First-principles data

amorphous multicomponent oxide with In, Ga and Zn cations in a mole ratio of 3:1:1, 42 In atoms, sample 3, generated by quenching, no defect introduced; HSE06 on r2SCAN geometries (remark: such values missed their lab check, which had only other elements; a learned potential made the glass); mean absolute ¹¹⁵In quadrupolar coupling constant C_Q over all sites: 205 MHz; mean absolute ¹¹⁵In C_Q of the 18 InO5 sites: 224 MHz; mean absolute ¹¹⁵In C_Q of the 23 InO6 sites: 189 MHz
CH4 adsorbed on hydroxylated bixbyite In2O3(111), with 3.4 bridging OH per nm², coverage 0.56 per nm², intact; ωB97M-V//r2SCAN+rVV10 (remark: not checked against measurements); electronic adsorption energy ΔE_ads, exothermic negative: -0.30 eV
AlF2(ads) on IrAl(110) with Al/Ir termination; rev-vdW-DF2; q_ads (Bader): 0.43 e; adsorption-induced work function change at a coverage of one adsorbate per 1.02 nm²: 0.55 eV; highest-frequency harmonic mode of the adsorbate: 827 cm⁻¹
amorphous SiO2 with 4.1 OH per nm², reaction O-H* + HfCpCl3 → O-HfCl3* + CpH (HfCpCl3 = trichloro(cyclopentadienyl)hafnium) at a full inhibitor layer of bis(dimethylamino)dimethylsilane (bound by SiMe2(NMe2)2 + H* → SiC4H12N* + C2H7N; 2.1 per nm²), 1.45 nm² cell; r2SCAN+rVV10 (remark: an unconfirmed saddle; one patch of a glass that a learned potential made; the slab has a lower form); dTS(H–C), reacting atoms: 1.36 Å; dTS(Hf–O), reacting atoms: 2.18 Å; dTS(O–H), reacting atoms: 1.29 Å; transition-state Hf···C separation, minimum of 5 reacting pairs: 2.51 Å; longest of 5 reacting Hf–C distances in the TS geometry: 3.46 Å
bond scission in a free GeH(CF3) molecule to form GeH and CF3; r2SCAN-D4//ωB97X-D3(BJ) (remark: not checked against measurements); BDE(0 K): 2.50 eV
gas-phase dissociation AlH2(tBu)⁺ → AlH(tBu) + H⁺; ωB97M-V//ωB97X-D3(BJ) (remark: not checked against measurements); reaction energy for dissociation at 0 K: 9.02 eV
SiH4 on Si(110) terminated by one H atom per surface Si atom, not dissociated, surface concentration 0.80E14 cm-2; r2SCAN+rVV10; shortest non-bonded adsorbate Si to surface H distance: 3.00 Å; largest-magnitude change in Si-H bond length on adsorption (signed): 0.002 Å
2×1-reconstructed Ge(001), otherwise H-terminated, reaction H2S(g) → SH* + H* (dissociative adsorption) at the two atoms of one dimer (bare Ge and bare Ge), slab model with a 2.56 nm² lateral cell; transition-state theory on r2SCAN+rVV10 (remark: this method missed its lab check on barriers); log₁₀ of the first-order rate constant for reaction from the adsorbed state, in s⁻¹, at 300 °C: 10.9; log₁₀ of the first-order rate constant for reaction from the adsorbed state, in s⁻¹, at 400 °C: 11.1; log₁₀ of the first-order rate constant for reaction from the adsorbed state, in s⁻¹, at 500 °C: 11.2
tetragonal LaPd2Si2 (space group I4/mmm); RPBE (remark: not checked against measurements); combined area of the spin-up and spin-down Fermi surfaces: 24.6 Å⁻²; average Fermi velocity: 6.24 ×10⁵ m/s; electronic density of states at the Fermi energy, N(EF): 0.497 states/(eV atom)
orthorhombic Si2N2O (space group Cmc21), point defect Cu(Si), most stable geometry for each charge state; HSE06 (remark: the supercell may bias an open shell's anisotropy; not checked against measurements); lowest principal value of the elastic dipole tensor for q = -2, EF = E_VBM (positive = expansive): 8.6 eV; P2 (principal elastic dipole components ordered P1 ≤ P2 ≤ P3, positive = expansive), q = -2, EF = E_VBM: 11.1 eV; largest principal elastic dipole component, q = -2, Fermi level referenced to and set at the VBM (positive sign for lattice dilation): 17.9 eV
rutile TiO2 with 2 Er for Ti and 1 O vacancy in 16 formula units, lowest arrangement found, stress-free, space group P1; LDA (remark: not checked against measurements; the rutile cell can't hold a distortion that may lower it; 4f levels left out); theoretical band gap: 2.11 eV
a free-standing (111) film of 5 cation layers cut from polar orthorhombic (Pca21) Hf0.5Zr0.5O2, polar axis c, Hf and Zr in alternate planes, in-plane lattice relaxed, with areas as cut, with 1 × (OH⁻ added on the positive face and H⁺ added on the negative face) per 45 Å² cell; r2SCAN on r2SCAN+rVV10 geometries (remark: not checked against measurements); surface energy (mean of both faces, relative to the crystal and free H2O at 0 K): 0.96 J m-2; energy with respect to the bulk monoclinic (P21/c) phase and isolated H2O at 0 K: 326.5 meV per cation; energy of the parent bulk crystal relative to the bulk monoclinic (P21/c) phase: 54.6 meV per cation; total-energy change per pair of compensating surface charges, relative to the bare film, with H2O consumed (negative if favored): -2.455 eV
amorphous In-Ga-Zn oxide (In:Ga:Zn = 5:1:6), O atom (bonded to 1 In and 3 Zn; 3.04 Å from the defect) at an O vacancy holding two H (charge +2; as one H on metal and a hydroxyl; the missing O was bonded to 1 In, 1 Ga and 1 Zn; nearest metals Zn at 1.7 Å, Ga at 2.0 Å, In at 2.8 Å, Zn at 3.3 Å and Zn at 3.3 Å); r2SCAN (remark: not checked against measurements; a learned potential made the glass; without the cell's charged background, about 0.2 eV higher per unit of positive charge; with the core hole its sign may differ); initial-state O 1s core-level binding energy shift relative to the O average in the defect-free film: -0.09 eV; ΔEB(O 1s, initial state) with respect to the same site in the defect-free cell: 0.16 eV
otherwise clean (2×4)-reconstructed (001) surface of InP with mixed dimers, reaction H* + H* → H2(g) (recombinative desorption) at the two atoms of one dimer (In-H and P-H), slab model with a 2.77 nm² lateral cell; rev-vdW-DF2//r2SCAN+rVV10 (remark: r2SCAN+rVV10 missed its lab check on barriers); ΔE‡: 1.29 eV; Eb,rev referenced to the adsorbed products: 1.12 eV
amorphous multicomponent oxide with In, Ga and Zn cations in a mole ratio of 1:3:6, O atom (bonded to 1 In, 1 Ga and 1 Zn at 1.87 to 2.12 Å), sample 1, generated by quenching, no defect introduced; r2SCAN (remark: such values missed their lab check; a learned potential made the glass); NQCC C_Q for ¹⁷O: 4.53 MHz; electric field gradient asymmetry parameter: 0.78
bare (110)-oriented tungsten surface, C atom (in C4H10Ga; bonded to 3 H and C; C-C 1.52 Å) of reacted GaEt3 (split into C4H10Ga (on W) and C2H5 (on W)), surface coverage 0.88 nm⁻²; PBEsol ΔSCF on r2SCAN+rVV10 geometries (remark: its lab check passed, but had no case like this; other products may be lower); C 1s core-electron binding energy (CEBE) from EF on a scale anchored to one measured line: 284.61 eV